Computed values

- Y3O4Br (space group P4/mmm, No. 123): r2SCAN ρ 4.950 g/cm³, average nearest-neighbour interatomic distance 2.357 Å, unit-cell edge length a 3.906 Å, lattice parameter c 9.030 Å, mean radius of the first coordination shell around the yttrium site 2.271 Å
- stannite-type Cu2CdSiTe4: HSE06 ρ 5.713 g/cm³, average nearest-neighbour interatomic distance 2.592 Å, unit-cell edge length a 6.163 Å, lattice parameter c 11.91 Å, mean interatomic distance between tellurium and its 4 nearest neighbouring atoms 2.645 Å; vs lab value: density = 5.86 g/cm³ (stannite, 300 K, X-ray), a = 6.073 Å (tetragonal)
- ordered HgS0.25Se0.75 (space group Cm, No. 8): r2SCAN ρ 7.767 g/cm³, average nearest-neighbour interatomic distance 2.618 Å, unit-cell edge length a 14.36 Å, lattice constant b 4.325 Å, lattice parameter c 7.492 Å, β (conventional cell) 100.0 degrees
- PbS2 (space group P6_3mc, No. 186): r²SCAN+D3(BJ) ρ 6.197 g/cm³, average nearest-neighbour interatomic distance 2.683 Å, unit-cell edge length a 3.821 Å, lattice parameter c 11.50 Å, mean distance between the lead site and the 6 closest atoms 2.684 Å
- CdHf3N4 (space group Pm-3m, No. 221): PBEsol ρ 12.41 g/cm³, average nearest-neighbour interatomic distance 2.275 Å, unit-cell edge length a 4.549 Å, mean distance between the cadmium site and the 6 closest atoms 2.275 Å
- TaZr2Si3C6 (space group P3m1, No. 156): r2SCAN ρ 5.564 g/cm³, average nearest-neighbour interatomic distance 1.974 Å, unit-cell edge length a 3.275 Å, lattice parameter c 16.70 Å, mean distance between the zirconium site and the 4 closest atoms 2.151 Å
- Mg2AlGa3O8 (space group Cm, No. 8): HSE06 ρ 5.355 g/cm³, average nearest-neighbour interatomic distance 1.939 Å, unit-cell edge length a 9.428 Å, lattice constant b 2.846 Å, lattice parameter c 9.539 Å, β (conventional cell) 90.36 degrees
- NiAuTe (space group F-43m): r2SCAN ρ 11.16 g/cm³, average nearest-neighbour interatomic distance 2.646 Å, unit-cell edge length a 6.110 Å, mean distance between the gold site and the 4 closest atoms 2.646 Å
- Zr2AlN (space group R-3m, No. 166): PBEsol ρ 5.760 g/cm³, average nearest-neighbour interatomic distance 2.431 Å, unit-cell edge length a 3.211 Å, lattice parameter c 21.64 Å, mean distance between the zirconium site and the 3 closest atoms 2.246 Å
- CaPtSn2Si (space group I4mm, No. 107): PBEsol ρ 7.469 g/cm³, average nearest-neighbour interatomic distance 2.658 Å, unit-cell edge length a 4.566 Å, lattice parameter c 10.68 Å, mean distance between the calcium site and the 17 closest atoms 3.503 Å
- Na3SbSe4 (space group I-42m, No. 121): r2SCAN ρ 3.203 g/cm³, average nearest-neighbour interatomic distance 2.638 Å, unit-cell edge length a 6.643 Å, mean distance between the sodium site and the 4 closest atoms 2.893 Å
- Lu2ZrRh (space group P4/mmm, No. 123): r2SCAN ρ 10.15 g/cm³, average nearest-neighbour interatomic distance 2.988 Å, unit-cell edge length a 3.373 Å, lattice parameter c 7.823 Å, mean distance between the lutetium site and the 13 closest atoms 3.192 Å
- PbGe9 (space group R3m, No. 160): r2SCAN ρ 5.817 g/cm³, average nearest-neighbour interatomic distance 2.482 Å, unit-cell edge length a 4.100 Å, lattice parameter c 50.65 Å, mean distance between the lead site and the 4 closest atoms 2.657 Å
- Cd2Ge2PSbAs2 (space group C2, No. 5): r2SCAN ρ 5.379 g/cm³, average nearest-neighbour interatomic distance 2.463 Å, unit-cell edge length a 12.77 Å, lattice constant b 6.030 Å, lattice parameter c 6.048 Å, β (conventional cell) 116.9 degrees
- Ti2Ru3 (space group I4/mmm, No. 139): r2SCAN ρ 9.240 g/cm³, average nearest-neighbour interatomic distance 2.599 Å, unit-cell edge length a 3.046 Å, lattice parameter c 15.46 Å, mean distance between the titanium site and the 8 closest atoms 2.620 Å
- Ca2SbN3 (space group C2/c, No. 15): HSE06 ρ 4.271 g/cm³, average nearest-neighbour interatomic distance 2.134 Å, unit-cell edge length a 10.44 Å, lattice constant b 6.833 Å, lattice parameter c 6.023 Å, β (conventional cell) 118.0 degrees